DFT results

Formula; Space group; Case; Functional; Remark; Result
the reaction CHNH* → CNH* + H* on Ir(111); -; -; r2SCAN+rVV10//rev-vdW-DF2; not checked against measurements; reaction energy with each species adsorbed separately 0.09 eV
gaseous Mo(NtBu)Cl2⁺; -; cation of: (tert-butylimido)dichloromolybdenum; ωB97M-V//ωB97X-D3(BJ); -; multiplicity of the electronic ground state 2
bare Si(001)-2×1 surface; -; reaction Si2H6(g) → Si2H5* + H* (dissociative adsorption) at neighbouring atoms of two dimers in one row (bare Si and bare Si), in-plane supercell area 2.36 nm²; transition-state theory on rev-vdW-DF2//r2SCAN+rVV10; r2SCAN+rVV10 missed its lab check on barriers; "log10 of the rate in s⁻¹ per unoccupied site for gas-phase reactant at 1 Torr crossing the barrier at 400 °C 3.7; log10 of the rate in s⁻¹ per unoccupied site for gas-phase reactant at 1 Torr crossing the barrier at 600 °C 3.1; log10 of the rate in s⁻¹ per unoccupied site for gas-phase reactant at 1 Torr crossing the barrier at 800 °C 2.8; log10 of the rate in s⁻¹ per unoccupied site for gas-phase reactant at 1 Torr crossing the barrier at 1000 °C 2.6; log10 k (s⁻¹) for barrier crossing from the adsorbed state, 400 °C 10.3; log10 k (s⁻¹) for barrier crossing from the adsorbed state, 600 °C 10.6"
elementary step CHNH₂* + * → NH₂* + CH* on Mo(321); -; -; optB88-vdW//rev-vdW-DF2; the same calculation in rev-vdW-DF2 missed its lab check; ETS − EIS, with the adsorbed reactant as initial state 0.60 eV
a-In–Ga–Zn–O with cation ratio In:Ga:Zn = 4:2:3; -; hydroxyl's H at interstitial H (charge +1); LAK on r2SCAN geometries; "such values missed their lab check, which had only other elements; a learned potential made the glass; some sites aren't minima in HSE06; some sites include a lasting rearrangement of the glass"; mean magnitude of the ²H quadrupolar coupling constant C_Q over the 6 sites whose O is bonded to 1 In and 2 Zn 0.249 MHz
gaseous FeI; -; name: iron monoiodide; ωB97M-V//ωB97X-D3(BJ); a ground state's spin is unsure; "Fe 4s weight in the hole orbital created by vertical ionization 66 %; I 5p weight in the hole orbital created by vertical ionization 20 %; hole-orbital weight outside the occupied free-atom shells (vertical ionization) 11 %; √⟨r²⟩ of the orbital emptied upon vertical ionization 2.0 Å"
cobalt; #225; O–vacancy complex, FM state, O 5-fold coordinated to Co; RPBE; not checked against measurements; "binding energy Eb between the vacancy and the O interstitial (zero-point vibrations omitted, positive if binding is favourable) 0.99 eV; binding energy Eb between the vacancy and the O interstitial (zero-point vibrations included, positive if binding is favourable) 0.99 eV"
LuPdIn; P-62m; averaged over orientations, single crystal with fully diffuse surfaces; r2SCAN + a Boltzmann size-effect model; "not checked against measurements; its bulk resistivity comes from a calculation that missed its lab check; the phonons aren't converged"; "ρ_film (5 nm, 295 K) 67.5 μΩ-cm; ρ_film (10 nm, 295 K) 56.4 μΩ-cm; ρ_film (20 nm, 295 K) 50.8 μΩ-cm; ρ_film (50 nm, 295 K) 47.7 μΩ-cm"
first transition state in the aqueous cleavage of the Si-O bond of Si(CH3)-O at a corner of the cage Si4O6, whose other corners bear H (a cluster model of a low-k organosilicate) by OH⁻; -; "3 further explicit waters, etchant at 1 mol/L, associative path; at this point: Si-O forms"; ωB97M-V/SMD//B3LYP-D4; -; "Wiberg bond index of the Si–O bond to the leaving group 0.66; partial charge on the central Si from IAO population analysis 1.78 e; leaving O atom charge (IAO) -1.02 e; Wiberg index of the developing Si···O bond 0.08"
gas-phase DEA reaction MoCl₃Br₂ + e⁻ → MoCl₃Br⁻ + Br; -; -; ωB97M-V//ωB97X-D3(BJ); "not checked against measurements; unsure, as CCSD(T) disagrees"; thermochemical threshold Eth(0 K) -1.97 eV
the gas-phase ion-pair formation e⁻ + Cu(OH)(Me-amd) → Cu(OH)⁻ + Me-amd⁺ (rearranged) + e⁻; -; Me-amd: N,N'-dimethylacetamidinato; B2GP-PLYP-D3(BJ)//ωB97X-D3(BJ); not checked against measurements; thermochemical threshold Eth(0 K) 9.38 eV
Cu₃Al; #59; 0.2 at.% Al excess, a < b; PBEsol + transition-state theory with r2SCAN vibrations; "the same calculation in r2SCAN missed its lab check on diffusion in compounds; leaves out a mechanism that could be faster; a lower path may exist"; "Arrhenius activation energy of the c-axis mass-transport diffusion coefficient of Al (not the tracer coefficient) at 300 °C 1.82 eV; lg D of Al parallel to c at 100 °C, mass-transport diffusivity rather than tracer diffusivity, D in cm² s⁻¹ -28.9; lg D of Al parallel to c at 300 °C, mass-transport diffusivity rather than tracer diffusivity, D in cm² s⁻¹ -20.3; lg D of Al parallel to c at 400 °C, mass-transport diffusivity rather than tracer diffusivity, D in cm² s⁻¹ -17.9"
w-aluminum nitride; -; Ge_N, μ_tot(q = +1) = 2 μB, μ_tot(q = 0) = 1 μB; DFT-r2SCAN; "from an extrapolated curve; such barriers missed their lab check, and real ones can be far lower"; "classical barrier for electron capture at charge state +1 (configuration-coordinate diagram) 1.96 eV; classical hole-capture energy barrier from the crossing of the configuration-coordinate curves, initial charge 0 0.53 eV"
amorphous InGaZnO₄ quenched at 3 K/ps; -; "In atom (bonded to 5 O; 2.61 Å from the defect) at interstitial H (charge +1; as a hydroxyl; nearest metals Zn at 2.5 Å, In at 2.6 Å, Ga at 2.9 Å, Zn at 2.9 Å and Zn at 3.1 Å)"; DFT-r2SCAN; "not checked against measurements; a learned potential made the glass; includes a lasting rearrangement of the glass; without the cell's charged background, about 0.2 eV higher per unit of positive charge; with the core hole its sign may differ"; "In 1s binding energy shift in the initial-state approximation, relative to the In mean in the pristine film 0.29 eV; In 1s binding energy shift without final-state effects, relative to the same atom in the absence of the defect 0.06 eV"
electron-impact ion-pair formation from gas-phase RhBr₃ giving RhBr₂⁺ and Br⁻; -; -; B2GP-PLYP-D3(BJ)//ωB97X-D3(BJ); "not checked against measurements; a ground state's spin is unsure; spin-contaminated"; thermochemical threshold Eth(0 K) 8.41 eV
palladium silicide; #189; Si_Pd, Pd site, Wyckoff position 3f; r2SCAN + defect scattering theory; "not checked against measurements; the crystal distorts easily, so it may depend on the cell; may depend on the cell's size; may not be converged with the cell's size"; "Tr(Δρ0)/(3c) (c → 0) 26.9 μΩ cm per at.%; dρ_0,a/dc (c → 0) 31.5 μΩ cm per at.%; c-axis residual resistivity per atomic percent in the dilute limit 17.5 μΩ cm per at.%"
amorphous Ga2O3; -; "Ga atom (neighbours O at 1.87, 1.90, 1.91, 1.96 and 1.99 Å; nearest metal Ga at 2.88 Å), defect-free, quenched sample 2"; DFT-r2SCAN; "not checked against measurements; a learned potential made the glass"; Ga 1s binding energy shift in the initial-state approximation, relative to the Ga mean in the pristine film -0.08 eV
[Sb(OH)₃](aq) + C₂H₈O₇P₂(aq) = [Sb(C₂H₆O₇P₂)(OH)(H₂O)](aq) + H₂O; -; ligand, in any protonation state: 1-hydroxyethane-1,1-diphosphonate; DLPNO-CCSD(T)/CBS//B3LYP-D4 plus ωB97M-V/SMD solvation with no outer waters; not checked against measurements, and ωB97M-V/SMD's mean absolute error on binding constants is 8.1 log units; log_10 K (25 °C) 6.5
wet chemical oxidation of the Ge-Si bond in SiGe (cluster model Ge(SiH₃)₂(OH)-SiH₃) by aqueous H₂O₂; -; 3 additional explicit water molecules, 1 M etchant, stepwise oxidation; ωB97M-V/SMD//B3LYP-D4; "this method missed its lab check; ωB97M-V's barriers for Ge and SiGe are far above those from measured etch rates"; "Gibbs energy of activation at 25 °C taken as the largest increase from the reactants or any preceding minimum 104.5 kJ/mol; log10 of the per-bond transition state theory rate in s⁻¹ at 25 °C in 1 M etchant -5.5; Eyring log(k2/M⁻¹ s⁻¹) per bond at 25 °C and infinite dilution -5.5"
silver substituting for a single nickel atom 3.8 Å beneath the nickel-terminated (100) surface of delta-Ni₂Si; -; lattice parameters b < a < c; rev-vdW-DF2; -; "Ag height above the topmost atoms of the clean surface -3.65 Å; Δr(Ag) relative to the lattice site 0.13 Å; shortest Ag–Si distance 2.43 Å; shortest Ag–Ni distance 2.62 Å; Bader effective charge of Ag -0.36 e; largest host-lattice atomic displacement u_max 0.26 Å"
a-In–Ga–Zn–O with cation ratio In:Ga:Zn = 10:1:1; -; "O vacancy (charge +1; the missing O was bonded to 2 Ga and 1 Zn; nearest metals Ga at 1.8 Å, Ga at 1.9 Å, Zn at 2.1 Å, Ga at 3.2 Å and In at 3.5 Å)"; HSE06 on r2SCAN geometries; "not checked against measurements; a learned potential made the glass; it may ionize in a larger cell; this form is never the stable one in HSE06"; "second-moment width √M2 of the full In, Ga and H ESR hyperfine envelope 44.7 mT; residual In, Ga and H hyperfine-induced ESR width without the dominant nucleus (SD of the full spectrum about its centre) 34.6 mT; spin-density participation ratio normalised to a cell of about 180 atoms 0.056"
S-site-doped 2H-WS₂ (P63/mmc) with an atomic ratio As/(S + As) of 1% (3.7×10²⁰ cm⁻³); -; layered bulk, periodic dopants (q = 0), undoped r2SCAN+rVV10 cell, w/o SOC; LAK on r2SCAN+rVV10 geometries; the same calculation in HSE06 missed its lab check; "m_opt (pristine host, rigid-band model, equal hole density) 0.692 m0; bare plasma energy for the same number of holes in the rigid bands of the undoped host 0.856 eV"
CaIn; Pm-3m; -; PBEsol + Boltzmann transport with electron-phonon scattering; "the same calculation in r2SCAN missed its lab check; the lattice has imaginary phonons at 295 K in one or more functionals; the phonons aren't converged"; "resistivity due to electron-phonon scattering at 295 K 20.0 μΩ-cm; carrier mean free path of the electrons at 295 K, as the ρλ product over the electron-phonon resistivity 6.03 nm"
Au/1H-WS₂ free-standing monolayer with two adjacent top-face S monovacancies (one Au atom); -; -; HSE06+rVV10 on r2SCAN+rVV10 geometries; the same calculation in r2SCAN+rVV10 missed its lab check; "binding energy at the most stable site, relative to the free atom (positive = bound) 3.11 eV; energy at the top of the pass-through barrier, relative to the atom far from the sheet 2.65 eV; energy of the lowest-energy site referenced to the adatom on the pristine sheet -2.38 eV; ETS for penetration vs. adatom on the pristine sheet 3.38 eV"